crystal, symmetry, theory, mean atomic volume [Å3/atom]
HgScOSe, No. 12, TM, 18.6